Calculated properties

Formula  Space group  System  Method  Remark  Result
indium gallium zinc oxide  R3m  point defect H_i, orientationally averaged, ordered configuration, +1 charge state, without scattering by free carriers  r2SCAN + T-matrix and Boltzmann transport  this method missed its lab check on dopants that give free carriers; the defect's scattering is probably a little low; the real, disordered material conducts heat much less well; rough, as an atom is too loosely held to be harmonic  lattice thermal conductivity at 300 K (1e17 defects/cm³) 24.8 W/(m K); lattice thermal conductivity at 300 K (1e18 defects/cm³) 24.6 W/(m K); lattice thermal conductivity at 300 K (1e19 defects/cm³) 23.6 W/(m K); lattice thermal conductivity at 300 K (1e20 defects/cm³) 18.8 W/(m K); lattice thermal conductivity at 300 K (1e21 defects/cm³) 10.3 W/(m K)
homogeneous gas reaction in which Al(CH3)2Cl and SiH2Cl2 swap ligands to yield AlH(CH3)Cl and SiHCl2CH3  -  -  ωB97X-D3(BJ)  -  reaction entropy at 298 K and 1 bar 0.5 J/(mol K); zero-point contribution to the reaction enthalpy -0.4 kJ/mol
wurtzite-structure ZnO  -  (0001) epitaxial film, in-plane biaxial strain +1%  DFT-LDA  not checked against measurements  lattice constant a 3.219 Å; lattice constant c 5.099 Å
lone Mo ad-atom on Ru(10-10)  -  -  r2SCAN+rVV10  this method missed its lab check on barriers; the slab's magnetism may be an artefact  hopping diffusion barrier in the easiest direction 0.455 eV; hopping diffusion barrier in the second easiest direction 1.219 eV; barrier for exchange with a surface atom 1.636 eV
Ru(cyclo[CCHCHCHCHCH])(chd) adsorbed on Al-terminated RuAl(100)  -  chd: 1,3-cyclohexadiene  rev-vdW-DF2  this method missed its lab check  formation energy (against Ru(s), CH4(g) and H2(g)) 11.27 eV
B- and P-doped silica glass with B:P:Si = 3:2:14 (simulated as Si28B6P4O75)  -  reaction P=O + NH3 → P(NH2)-OH of one molecule with one P=O bond, at one 1.45 Å bond picked for a low transition state, with the attacked P bonded to O at 1.45, O at 1.56, O at 1.57 and O at 1.58 Å, and the double bond's O to P at 1.45 Å, the 1st of 2 such  rev-vdW-DF2 on r2SCAN+rVV10 geometries  the same calculation in r2SCAN+rVV10 missed its lab check on reaction energies; the glass is a bond-switching model  reaction energy (from the free gas and the empty glass, negative if favourable) 0.39 eV
bixbyite indium oxide  Ia-3  (F_i–F_O) defect complex, charge +1, spin 1/2, about C1 symmetry, nucleus: O with 4 In at 2.21 to 2.26 Å and 1 O at 2.46 Å, 2.46 Å from the atom with the most spin  r2SCAN on HSE06 geometries  in a test radical the isotropic part was over 25% off the all-electron value  isotropic ¹⁷O hyperfine coupling a -44.3 MHz; axial ¹⁷O hyperfine coupling b (A∥ = a + 2b) -53.6 MHz
the aqueous equilibrium [SiO2(OH)2]²⁻ + C2H2O4 ⇌ [Si(C2O4)(OH)4]²⁻  -  ligand, in any protonation state: oxalate  PBE0-D3(BJ)/SMD//B3LYP-D4 with 12 explicit outer waters  not checked against measurements, and ωB97M-V/SMD's mean absolute error on binding constants is 1.8 log units  log10 of the equilibrium constant at 25 °C 5.1
Si dangling-bond defect (nearest neighbors: two O, one Si) near the Si0.75Ge0.25(110)/SiO2 interface with the Si0.75Ge0.25 epitaxially strained to Si  -  1.4 Å into the amorphous SiO2 from interface 1, total charge 0, reaction: Si-H + H2O → Si-OH + H2  r2SCAN + transition-state theory with a kT/h prefactor  one path at one site in one model; not checked against measurements  log10 of the zero-point-corrected forward rate per second (at 125 °C) -5.9; log10 of the zero-point-corrected forward rate per second (at 400 °C) 2.0
reaction Co(Me-amd)* + H* → Co* + HMe-amd* on Co(0001)  -  HMe-amd: N,N'-dimethylacetamidine, Me-amd: N,N'-dimethylacetamidinate  rev-vdW-DF2  the saddle is only one stage's, and another may be higher; DFT didn't follow the whole path  Co-N distance in the transition state (breaking bond) 1.97 Å; N-H distance in the transition state (forming bond) 1.55 Å; magnitude of the transition state's imaginary frequency (rigid slab) 1070 cm-1; net Bader charge on the adsorbate in the transition state -0.45 e; zero-point correction to the forward barrier -0.15 eV
bcc W(001)/O/bcc W(001) junction with 8.3 O atoms per nm²  -  bottom layer named first, in-plane close-packed directions parallel  RPBE  the same calculation in r2SCAN missed its lab check; an idealized interface; the parted faces rebuild; a lower structure may exist  work of separation (at the weakest cut) 3.25 J/m²
the gas-phase dissociative electron attachment e⁻ + BH2I → BH2⁻ + I  -  -  PBE0-D3(BJ)//ωB97X-D3(BJ)  not checked against measurements; a ground state's spin is unsure  thermochemical threshold energy at 0 K 3.32 eV
H2O2 adsorbed on bare MgO(100)  -  coverage 0.71 per nm², intact  r2SCAN+rVV10  -  deformation energy of the surface 0.15 eV; deformation energy of the adsorbate 0.16 eV; interaction energy of the deformed adsorbate and surface -1.38 eV; nonlocal dispersion term of the adsorption energy -0.15 eV; zero-point energy change on adsorption 0.06 eV; highest harmonic wavenumber of the adsorbate 2810 cm-1
gaseous AlClBr  -  name: bromochloroaluminium  binary-encounter-Bethe (BEB) theory on Hartree-Fock orbitals with an ωB97M-V threshold  not checked against measurements  total electron-impact ionization cross section at 10 eV 0.222 Å²; total electron-impact ionization cross section at 12 eV 0.580 Å²; total electron-impact ionization cross section at 15 eV 2.10 Å²; total electron-impact ionization cross section at 20 eV 4.82 Å²; total electron-impact ionization cross section at 30 eV 7.92 Å²; total electron-impact ionization cross section at 50 eV 9.94 Å²
reactant-side complex on the gas-phase pathway from MoCl5 + Si(NH2)(OSiH3)3 to Mo(NHSi(OSiH3)3)Cl4 + HCl  -  doublet; second reactant: a molecular model of an amino group on oxide; surface modeled: silicon oxynitride  ωB97X-D3(BJ)  -  Mo-Cl distance (bond that the reaction breaks) 2.26 Å; Mo-Cl Mayer bond order (bond that the reaction breaks) 1.15; H-N distance (bond that the reaction breaks) 1.02 Å; H-N Mayer bond order (bond that the reaction breaks) 0.91; Mo-N distance (bond that the reaction forms) 2.27 Å; Mo-N Mayer bond order (bond that the reaction forms) 0.48
amorphous HfO2 with 6.7 OH/nm²  -  reaction [C4H9S]* + HfI4 → I* + [C4H9S]HfI3 at a full inhibitor layer of butanethiol (bound by BuSH + OH* → C4H9S* + H2O; 3.3 per nm²), in-plane cell area 1.19 nm²  HSE06-D3(BJ)//r2SCAN+rVV10  not checked against measurements; in the adsorbed product the ligand only bridges to the surface; one patch of a glass that a learned potential made  reaction energy (from the separated reactants to the adsorbed products) -1.34 eV